Compound, Symmetry, Case, Functional, Remark, Result
non-crystalline In–Ga–Zn oxide with [In]:[Ga]:[Zn] = 1:3:2, -, "O atom (bonded to 2 Ga and 1 Zn; 2.28 Å from the defect) at interstitial H (charge -1; as a hydroxyl; nearest metals Zn at 2.6 Å, In at 2.6 Å, In at 2.7 Å, Ga at 3.0 Å and Ga at 3.1 Å)", LAK on r²SCAN geometries, "such values missed their lab check; a learned potential made the glass; metals trap two of the electrons, and in HSE06 such forms are almost never as stable as charge +1", NQCC C_Q for ¹⁷O 3.70 MHz
Cu, Fm-3m, "step along [1-12] on the (110) surface, unreconstructed, one layer high, from the vicinal (13 11 -1) surface with terraces 12.4 Å wide", DFT-PBEsol, -, "reduction in step energy per period due to relaxation 20 meV; number of missing neighbors within 3.03 Å per step period, in excess of those of the terraces 1; unit cell length along the step edge 4.37 Å; step height h 1.26 Å"
O segregated at the fcc Rh Σ5 (210)[001] symmetric tilt GB, -, "interstitial occupancy, solute areal density of 6.19×10¹⁴ cm⁻²", r²SCAN + Landauer transport, this method missed its lab check on pure metals' clean boundaries; may not be converged, increase in resistance-area product over the clean boundary 0.205 fΩ m²; AR 0.514 fΩ m²; R̄ 54.8 %; specific Landauer conductance (per unit area) 1.066 ×10¹⁵ S/m²
adlayer of MeCp on Si-terminated ZrSi2(021) (axes c < a < b), -, in-plane cell area 1.53 nm², optB88-vdW//rev-vdW-DF2, not checked against measurements, "adsorbate formation energy averaged over the layer, 0.7 nm⁻², with chemical potentials set by CH4(g) and H2(g) 5.33 eV; adsorbate formation energy averaged over the layer, 1.3 nm⁻², with chemical potentials set by CH4(g) and H2(g) 5.34 eV; adsorbate formation energy averaged over the layer, 2.0 nm⁻², with chemical potentials set by CH4(g) and H2(g) 5.48 eV; adsorbate formation energy averaged over the layer, 2.6 nm⁻², with chemical potentials set by CH4(g) and H2(g) 5.62 eV; adsorbate formation energy averaged over the layer, 3.3 nm⁻², with chemical potentials set by CH4(g) and H2(g) 5.70 eV; adsorbate formation energy averaged over the layer, 3.9 nm⁻², with chemical potentials set by CH4(g) and H2(g) 5.87 eV"
gas-phase dissociation MoCp2F2⁺ → MoCpF2 + Cp⁺, -, -, ωB97M-V//ωB97X-D3(BJ), not checked against measurements; a ground state's spin is unsure, ΔE_diss(0 K) 4.43 eV
bare Pt(111) slab, -, "one impact of a neutral 14.3 eV Xe atom, polar angle of incidence 45°, impact parameters of 1.71 Å and 0.47 Å with respect to two first-layer Pt atoms, surface temperature 0 K, depth counted downward from the top host atom", r²SCAN molecular dynamics, "one trajectory, not a mean", distance from the projectile to the nearest atom at 1.3 fs 4.44 Å; distance from the projectile to the nearest atom at 16.5 fs 3.99 Å; distance from the projectile to the nearest atom at 30.6 fs 3.65 Å; distance from the projectile to the nearest atom at 44.8 fs 3.15 Å; distance from the projectile to the nearest atom at 59 fs 2.64 Å; distance from the projectile to the nearest atom at 73.7 fs 2.22 Å
amorphous SiO2 with 4.1×10¹⁴ OH/cm², -, "H2 adsorbed on a full inhibitor layer of methanesulfonic acid (bound by MeSO3H + OH* → CH3SO3* + H2O; 3.4 per nm²), A = 1.45 nm² per cell", transition-state theory on ωB97M-V//r²SCAN+rVV10, r2SCAN+rVV10 missed its lab check on layers' densities and losses; one patch of a glass that a learned potential made; the slab has a lower form, "Arrhenius activation energy E_a,des for desorption of the intact molecule, T = 250 °C 0.03 eV; log10 of the molecular desorption rate constant in s⁻¹ at 150 °C 12.4; log10 of the molecular desorption rate constant in s⁻¹ at 250 °C 12.5; log10 of the molecular desorption rate constant in s⁻¹ at 350 °C 12.5; log10 of the molecular desorption rate constant in s⁻¹ at 450 °C 12.6"
single Mn atom on free-standing ML 1T-HfSe2 with a top-bottom Se vacancy pair at the shortest possible separation, -, -, rev-vdW-DF2 on r²SCAN+rVV10 geometries, the same calculation in r2SCAN+rVV10 missed its lab check; the top is a crossing of two electronic states; the empty opening is metastable, "transition-state energy relative to the isolated atom, for passage through the sheet -1.77 eV; energy difference between the penetration transition state and an adatom on the pristine sheet, positive if the transition state is higher 0.52 eV"